Calculated properties

| compound | space group | system | functional | calculated HOMO-LUMO gap [eV] | total magnetization of the cell [μ_B] | highest spin moment of any atom [μ_B] |
|---|---|---|---|---|---|---|
| Fr2ZnTe2 | C2/c | Bi substituting for Te, 1 in 12 | HSE | 1.020 | 1 | 0.348 |